EV93 predicts that MgCaSrP2 [Cmc21, #36] has an orientationally averaged effective hole mass (harmonic average) of 0.582 m_0.

DFT-HSE06 gives Bi2PbSrCs2 [P-4m2, #115] an average volume per atom of 48 Å3/atom.

DFT-r2SCAN predicts that MnBaGe [P4/nmm, #129] (pressurized to 2 GPa) (remark: doubtful: it relaxed to a cell whose proportions differ from the given one's by over 8%) has a softest optical mode frequency at q = 0 (negative if unstable) of 62.82 cm^-1.

r2SCAN+D3(BJ) predicts that Zn2LuSbSO5 [P1, #1] (remark: doubtful: it includes the strain energy of another functional's geometry) has a formation energy from the elements of -2.0 eV per atom.

DFT-PBEsol gives ordered La3CuSi0.5Ge0.5Se7 [P3, #143] an orientationally averaged effective hole mass (harmonic average) of 0.777 m_0, a Voigt–Reuss–Hill shear modulus of 29.68 GPa, a Young's modulus (Voigt–Reuss–Hill average) of 75.95 GPa, a highest zone-center phonon frequency of the computed cell of 427.0 cm^-1, an enthalpy of mixing ΔH_mix from the P63 end members La3CuSiSe7 and La3CuGeSe7 of 0.139 meV/atom and a Poisson's ratio (Voigt–Reuss–Hill average) of 0.280.

DFT-r2SCAN gives InHF2 [C2/m, #12] an average high-frequency dielectric constant of 2.807 and a n_avg (long-wavelength limit, mean over directions) of 1.675.

PET-OMAD-S (machine-learned potential) gives GaPtHfLi [F-43m, #216] a Voigt–Reuss–Hill shear modulus of 57.04 GPa, a Young's modulus (Voigt–Reuss–Hill average) of 150.7 GPa, a c11 of 178.0 GPa, a c12 of 121.3 GPa, a c44 of 90.83 GPa and a Poisson's ratio (Voigt–Reuss–Hill average) of 0.321.

r2SCAN+D3(BJ) predicts that Hg2MgCl6 [C2/m, #12] has an average of the 6 shortest interatomic distances from the Hg site of 2.678 Å.